DFT results

Formula  Space group  System  Method  Remark  Result
tetragonal Rh5Au  P4/mmm  on the lattice of Pt5Au  LDA  -  DOS within ~0.2 eV of EF 1.533 states/eV per atom
tetragonal BaSr2Mg  P4mm  -  r2SCAN  -  DOS within ~0.2 eV of EF 1.079 states/eV per atom; avg. Fermi velocity vF 2.741 10⁵ m/s; direction-averaged ωp 2.623 eV; basal-plane Drude plasma energy ħω_p 2.620 eV; intraband plasma energy for polarisation parallel to the c axis 2.628 eV; (ρλ)_avg over directions 28.26 10⁻¹⁶ Ω m²
trigonal Ru2Al3  P-3m1  -  WC  -  DOS within ~0.2 eV of EF 0.376 states/eV per atom
tetragonal CaMgBi  I4/mmm  -  optB86b-vdW  -  DOS within ~0.2 eV of EF 0.231 states/eV per atom
TiZn2Ga  P4/mmm  on the lattice of VZn2Ga  HSE12s+SOC  -  DOS within ~0.2 eV of EF 0.285 states/eV per atom; avg. Fermi velocity vF 6.683 10⁵ m/s
monoclinic ZrTiAs2O  C2/m  -  r2SCAN  -  DOS within ~0.2 eV of EF 0.198 states/eV per atom
tetragonal Fe3Cu4Ga  P4/mmm  -  optB88-vdW  -  DOS within ~0.2 eV of EF 0.688 states/eV per atom; DOS spin polarization near EF -56.60 %; highest spin magnetic moment among all atomic sites 2.673 μB
tetragonal Ba2CuO2F2  I4/mmm  +5.4% shear strain between [110] and [001]  HSE06  -  DOS within ~0.2 eV of EF 0.085 states/eV per atom; energy relative to the unstrained structure 3.794 meV atom⁻¹; tangential stress 1.406 GPa
rhombohedral In4AlN2As3  R3m  -  LDA  -  DOS within ~0.2 eV of EF 0.143 states/eV per atom
hexagonal PrAuSi  P6_3mc  -  PBEsol+U  doubtful: the run may have ended in a false, metastable or unconverged electronic or spin state  DOS within ~0.2 eV of EF 1.405 states/eV per atom; DOS spin polarization near EF 81.91 %; highest spin magnetic moment among all atomic sites 2.319 μB
Li2CuAs  P63/mmc  -  LDA  -  DOS within ~0.2 eV of EF 0.083 states/eV per atom
AuIn2  C2/c  -  OFR2  -  DOS within ~0.2 eV of EF 0.365 states/eV per atom
monoclinic Mo3CuAl2  Pm  on the lattice of Ti3CuAl2  HSE12+SOC  -  DOS within ~0.2 eV of EF 0.475 states/eV per atom
rhombohedral BaAg4As2  R-3m  -  LDA  -  DOS within ~0.2 eV of EF 0.142 states/eV per atom
Ni6GeAs  P4/mmm  -  HSE12s  -  DOS within ~0.2 eV of EF 0.351 states/eV per atom
hexagonal LaAuAs  P6_3/mmc  -  LDA  -  DOS within ~0.2 eV of EF 0.866 states/eV per atom
rhombohedral Mg3Ti2  R-3m  -  r2SCAN  -  DOS within ~0.2 eV of EF 0.652 states/eV per atom
hexagonal PtZn3  P-6m2  -  r2SCAN  -  DOS within ~0.2 eV of EF 0.344 states/eV per atom; avg. Fermi velocity vF 8.033 10⁵ m/s; direction-averaged ωp 7.091 eV; basal-plane Drude plasma energy ħω_p 6.533 eV; intraband plasma energy for polarisation parallel to the c axis 8.092 eV; (ρλ)_avg over directions 9.806 10⁻¹⁶ Ω m²
orthorhombic Rh2GeSb  Pmc2_1  -  vdW-DF-cx  -  DOS within ~0.2 eV of EF 0.191 states/eV per atom
orthorhombic Ni2Al  Cmc2_1  at 10 GPa  r2SCAN  -  DOS within ~0.2 eV of EF 0.680 states/eV per atom
tetragonal NbSiP  P4/nmm  -  optB88-vdW  -  DOS within ~0.2 eV of EF 0.251 states/eV per atom
orthorhombic AgTaNbMo3  Cmm2  -  r2SCAN  -  DOS within ~0.2 eV of EF 0.736 states/eV per atom; direction-averaged ωp 5.828 eV; (ρλ)_avg over directions 8.406 10⁻¹⁶ Ω m²
PtGaGe  F-43m  on the lattice of CoGaGe  r2SCAN  -  DOS within ~0.2 eV of EF 0.289 states/eV per atom; avg. Fermi velocity vF 10.16 10⁵ m/s; direction-averaged ωp 7.874 eV; (ρλ)_avg over directions 9.108 10⁻¹⁶ Ω m²
trigonal Zr2Te  P-3m1  -  r2SCAN  -  DOS within ~0.2 eV of EF 0.396 states/eV per atom; avg. Fermi velocity vF 2.187 10⁵ m/s